According to r²SCAN-L, Mg4Co3PtSb4 in P-43m has an atomic volume of 19 Å³ per atom.
At the r2SCAN level, Sn2GeSi7 in Imm2 shows an atomic volume of 23 Å³ per atom.
At the HISS level, AgCuF6 in R-3 shows an atomic volume of 13 Å³ per atom.
According to BEEF-vdW, SrCaMg4Ga2Sn2 in Amm2 has an atomic volume of 26 Å³ per atom.